{"formula": "amorphous In-Ga-Zn-O (In:Ga:Zn = 5:1:6)", "case": "O atom (neighbours Ga at 1.88 Å (which has 4 O), Zn at 2.02 Å (4 O), In at 2.15 Å (6 O), Zn at 2.19 Å (5 O)), defect-free, melt-quenched sample 2", "xc": "LAK ΔSCF on r²SCAN geometries", "remark": "not checked against measurements; a learned potential made the glass", "EB(O 1s) − ⟨EB(O 1s, defect-free film)⟩ [eV]": 0.21}
{"formula": "amorphous In-Ga-Zn-O (In:Ga:Zn = 4:2:3)", "case": "O atom (neighbours Zn at 2.04 Å (which has 4 O), In at 2.16 Å (5 O), In at 2.25 Å (5 O), In at 2.27 Å (6 O); 2.88 Å from the defect) at an O vacancy (charge 0; the missing O was bonded to 2 In and 2 Ga; nearest metals Ga at 1.5 Å, Ga at 1.9 Å, In at 2.4 Å, In at 2.5 Å and Zn at 3.5 Å)", "xc": "r²SCAN ΔSCF", "remark": "not checked against measurements; a learned potential made the glass; it may ionize in a larger cell", "EB(O 1s) − ⟨EB(O 1s, defect-free film)⟩ [eV]": -0.13}
{"formula": "amorphous Ga-Zn-O with Ga:Zn = 1:1", "case": "O atom (neighbours Ga at 1.89 Å (which has 5 O), Ga at 1.89 Å (4 O), Ga at 2.00 Å (4 O); 3.71 Å from the defect) at an O vacancy holding two H (charge 0; as two H on metals; the missing O was bonded to 2 Ga and 1 Zn; nearest metals Ga at 1.8 Å, Zn at 1.9 Å, Ga at 2.2 Å, Zn at 3.2 Å and Ga at 3.2 Å)", "xc": "r²SCAN ΔSCF", "remark": "not checked against measurements; a learned potential made the glass", "EB(O 1s) − ⟨EB(O 1s, defect-free film)⟩ [eV]": 0.17}
{"formula": "amorphous HfO2 on amorphous SiO2", "case": "O atom (bonded to 2 Si at 1.70 to 1.74 Å and 1 Hf at 2.27 Å; 3.7 Å from the defect's centre; 0.1 Å into the amorphous HfO2 from the interface) at an O vacancy (charge +2; 3.1 Å into the amorphous SiO2 from the interface) in a stack", "xc": "HSE06 ΔSCF", "remark": "atoms' shifts narrowly missed their lab check; one small model of the interface; includes a wider rearrangement of the stack", "O 1s chemical shift relative to the same atom in the absence of the defect [eV]": 1.74}
{"formula": "zincite (ZnO)", "case": "K on Zn's site, charge -1, atom: O with 3 Zn at 1.90 to 1.91 Å and 1 K at 2.42 Å, 2.4 Å from the defect", "xc": "HSE06 ΔSCF on r²SCAN geometries", "remark": "such values missed their lab check", "binding-energy shift of the O 1s photoemission peak from its position in the defect-free material [eV]": -1.26}
{"formula": "hydroxylated monoclinic HfO2(-111) surface (2.3 terminal OH/nm², 2.3 bridging OH/nm²)", "case": "O atom (bonded to C) of intact adsorbed tricarbonyl(1,3-cyclohexadiene)ruthenium, θ = 0.76 nm⁻²", "xc": "r²SCAN ΔSCF on r²SCAN+rVV10 geometries", "remark": "not checked against measurements", "core-level O 1s binding-energy shift (relative to O bonded to C in gaseous Ru(chd)(CO)3) [eV]": -0.10, "initial-state part of the O 1s shift (relative to O bonded to C in gaseous Ru(chd)(CO)3) [eV]": 0.74, "final-state (screening) part of the O 1s shift (relative to O bonded to C in gaseous Ru(chd)(CO)3) [eV]": -0.84}
{"formula": "orthorhombic-phase (100) HfO2 on top of a-Al2O3", "case": "O atom (bonded to 4 Al at 1.78 to 2.03 Å; 1.5 Å into the amorphous Al2O3 from the interface) in a stack", "xc": "PBEsol ΔSCF on HSE06 geometries", "remark": "atoms' shifts narrowly missed their lab check; one small model of the interface; the band offset between the layers probably has the wrong sign", "O 1s BE shift (vs. mean line inside orthorhombic HfO2) [eV]": 0.45, "initial-state part of the O 1s shift (relative to the mean line inside the orthorhombic HfO2) [eV]": -0.33, "final-state (screening) part of the O 1s shift (relative to the mean line inside the orthorhombic HfO2) [eV]": 0.78}
{"formula": "Si(001)/SiO2/HfO2 structure with lanthanum incorporated in the gate dielectric", "case": "O atom (bonded to 2 Si at 1.62 to 1.65 Å with an angle of 123°; 2.2 Å into the amorphous SiO2 from the Si/SiO2 interface at the channel's lower face) in a stack", "xc": "PBEsol ΔSCF on HSE06 geometries", "remark": "atoms' shifts narrowly missed their lab check; one small model of the interface", "O 1s core-level shift relative to the mean binding energy inside the amorphous SiO2 on the channel's top face [eV]": -0.52, "O 1s binding energy shift due to initial-state effects, relative to the line averaged over the interior of the amorphous SiO2 film on the channel's upper side [eV]": -0.31, "final-state term of ΔBE(O 1s) vs. avg. BE inside a-SiO2 on the channel's top side [eV]": -0.21}
{"formula": "dicopper oxide", "sg": "Pn-3m", "case": "vacancy-hydrogen pair (V_Cu–H_i), charge 0, atom: O with 3 Cu at 1.85 Å, 1.3 Å from the defect", "xc": "HSE06 ΔSCF on r²SCAN geometries", "remark": "such values missed their lab check", "binding-energy shift of the O 1s photoemission peak from its position in the defect-free material [eV]": -0.75}
{"formula": "amorphous In-Ga-Zn-O (In:Ga:Zn = 1:4:1)", "case": "O atom (neighbours Ga at 1.89 Å (which has 4 O), Ga at 1.93 Å (4 O), Ga at 1.93 Å (4 O)), defect-free, melt-quenched sample 1", "xc": "LAK ΔSCF on r²SCAN geometries", "remark": "not checked against measurements; a learned potential made the glass", "EB(O 1s) − ⟨EB(O 1s, defect-free film)⟩ [eV]": 1.00}
{"formula": "amorphous Al2O3 capacitor with TiN(001) electrodes and 5.2 excess O atoms per nm²", "case": "O atom (bonded to 3 Al at 1.77 to 1.92 Å; 2.7 Å from the defect's centre; 3.8 Å into the amorphous Al2O3 from the electrode's outer plane) at H on O's site (1.8 Å into the amorphous Al2O3 from the electrode's outer plane) in a stack", "xc": "r²SCAN ΔSCF", "remark": "atoms' shifts narrowly missed their lab check; one small model of the interface; the stack has a lower, rebuilt form", "O 1s chemical shift relative to the same atom in the absence of the defect [eV]": 0.12}
{"formula": "adsorbate-free β-Ga2O3(010)", "case": "O atom (in C2H3O2; bonded to C, and to Ga of the surface; one of 2 alike) of reacted acetic acid (split into C2H3O2 (on Ga) and H (on O)), θ = 0.73 nm⁻²", "xc": "HSE06 ΔSCF on r²SCAN+rVV10 geometries", "remark": "not checked against measurements; the surface is metastable, as it has a lower form; other products may be lower", "O 1s core-level shift (CLS) from the line of O bound to C in gas-phase AcOH [eV]": 0.35}
{"formula": "4H-carborundum", "case": "oxygen interstitial (O_i), 4H polytype, charge -2, atom: O with 4 Si at 1.77 to 1.79 Å and 2 C at 2.31 Å, part of the defect", "xc": "r²SCAN ΔSCF", "remark": "such values missed their lab check", "O 1s BE shift referenced to the oxygen-on-carbon defect with charge +2 [eV]": -4.58, "initial-state component of the O 1s XPS chemical shift, referenced to oxygen substituting for carbon in the +2 charge state [eV]": -5.44, "final-state relaxation contribution to the O 1s BE shift (reference: O on the C sublattice at charge +2) [eV]": 0.86}
{"formula": "amorphous InGaZnO4", "case": "O atom (neighbours Ga at 1.89 Å (which has 4 O), Zn at 1.96 Å (4 O), Zn at 1.99 Å (4 O), Zn at 2.00 Å (4 O)), defect-free, quenched sample 6", "xc": "r²SCAN ΔSCF", "remark": "not checked against measurements; a learned potential made the glass", "EB(O 1s) − ⟨EB(O 1s, defect-free film)⟩ [eV]": 0.87}
{"formula": "clean Si(100)-p(2×2) with buckled dimers", "case": "O atom (in CHO2; bonded to C) of reacted HCOOH (split into CHO2 (on Si) and H (on Si)), θ = 0.85 nm⁻²", "xc": "PBEsol ΔSCF on r²SCAN+rVV10 geometries", "remark": "not checked against measurements; other products may be lower; less sure, as electrons probably drifted into a level that the hole pulls down", "O 1s core-level shift (CLS) from the line of O bound to C in gas-phase HCOOH [eV]": -2.08}
{"formula": "amorphous ZrO2 on amorphous Al2O3", "case": "O atom (bonded to 1 Al at 1.86 Å and 2 Zr at 2.05 to 2.13 Å; 2.9 Å from the defect's centre; 1.6 Å into the amorphous ZrO2 from the interface) at an O vacancy (charge +1; spin moment 1 μB; 3.1 Å into the amorphous ZrO2 from the interface) in a stack", "xc": "HSE06 ΔSCF", "remark": "atoms' shifts narrowly missed their lab check; one small model of the interface; the mean of any spin-split line; includes a wider rearrangement of the stack", "O 1s chemical shift relative to the same atom in the absence of the defect [eV]": 0.53}